{"compound": "CaIr2In9", "space_group": "P6/mmm", "method": "r2SCAN", "Ca-3d N(EF) per eV per Ca atom": 0.27, "Ir-5d N(EF) per eV per Ir atom": 0.37, "In-5s N(EF) per eV per In atom": 0.066, "In-5p N(EF) per eV per In atom": 0.15}
{"compound": "YZr3Rh4", "space_group": "R-3m", "method": "r2SCAN", "density of states at the Fermi level [per eV per atom]": 0.47}
{"compound": "YHg2", "space_group": "P6/mmm", "method": "r2SCAN", "principal component of the electric field gradient at the yttrium site [×10²¹ V/m²]": -2.22, "asymmetry parameter η of the Y EFG tensor": 0.00}
{"compound": "SrMg2Zn2Ga2", "space_group": "R-3m", "method": "r2SCAN", "11 component of the elastic stiffness tensor in Voigt notation [GPa]": 132, "12 component of the elastic stiffness tensor in Voigt notation [GPa]": 28.7, "13 component of the elastic stiffness tensor in Voigt notation [GPa]": 17.2, "33 component of the elastic stiffness tensor in Voigt notation [GPa]": 86.3, "44 component of the elastic stiffness tensor in Voigt notation [GPa]": 34.9, "14 component of the elastic stiffness tensor in Voigt notation [GPa]": 6.2}
{"compound": "ScHfCo2", "space_group": "P4/mmm", "method": "r2SCAN", "magnitude of the Sc spin magnetic moment with spin-orbit coupling [μB]": 0.30, "magnitude of the Hf spin magnetic moment with spin-orbit coupling [μB]": 0.25, "magnitude of the Co spin magnetic moment with spin-orbit coupling [μB]": 1.23, "net spin magnetisation including spin-orbit coupling [μB per formula unit]": 1.14}
{"compound": "La4Pd12Pt", "space_group": "Im-3m", "method": "r2SCAN", "shear modulus [GPa]": 26.1, "Young's modulus E [GPa]": 73.3, "Poisson coefficient": 0.40, "density [g/cm^3]": 10.4, "bulk modulus (K) [GPa]": 127, "universal anisotropy index (5G_V/GR + KV/KR − 6)": 0.04}
{"compound": "K2VSe2S", "space_group": "P-1", "method": "HSE06", "calculated band gap [eV]": 2.0}
{"compound": "CrSb(PO4)2", "space_group": "P21/m", "method": "r2SCAN+U shifted to the HSE06 gap", "refractive index for 589 nm light polarised at an angle of 31° to the a-axis": 1.83, "index of refraction for b-polarized light (589 nm)": 1.91, "RI at 589 nm (20° from the c axis)": 1.92}
{"compound": "Mg4Ir2AlSi", "space_group": "P-6m2", "method": "r2SCAN", "(ρλ)_max (worst transport axis) [×10⁻¹⁶ Ω m²]": 54.2}
{"compound": "Pt2Ag", "space_group": "P-3m1", "method": "r2SCAN", "atomic volume [Å3/atom]": 16}
{"compound": "MgAg4Bi", "space_group": "F-43m", "method": "r2SCAN", "reflectance (λ = 450 nm) [%]": 58, "reflectance (λ = 550 nm) [%]": 66, "reflectance (λ = 633 nm) [%]": 65, "reflectance (λ = 650 nm) [%]": 64}
{"compound": "CaInGaSn", "space_group": "Pmmm", "method": "r2SCAN", "electronic density of states N(EF) with SO coupling [per eV per atom]": 0.40}
{"compound": "HfSnCl6", "space_group": "P-31c", "method": "r2SCAN+rVV10", "density-of-states mass of conduction electrons [m₀]": 18, "effective conduction band density of states (300 K) [cm⁻³]": 2e+21, "energy separation between the two lowest conduction bands [eV]": 0.00, "hole effective mass mh* [m₀]": 3.7, "mh* (DOS) [m₀]": 7.5, "effective density of states in the valence band at room temperature [cm⁻³]": 5.1e+20}
{"compound": "LaPt2B", "space_group": "P6222", "method": "r2SCAN", "bulk modulus B0 [GPa]": 136}
{"compound": "Sr4As2O", "space_group": "I4/mmm", "method": "r2SCAN", "r²SCAN bandgap excluding SOC [eV]": 1.55}
{"compound": "ZnAu2O4", "space_group": "I41/a", "method": "r2SCAN", "shortest Au–O bond length [angstrom]": 2.01, "shortest Zn–O bond length [angstrom]": 2.08}